Simulation summary

1. CCHCHO(ads) → CCHCO(ads) + H(ads) on the Ru(0001) surface: RPBE//rev-vdW-DF2 (remark: not checked against measurements) energy of reaction with all species adsorbed separately -0.03 eV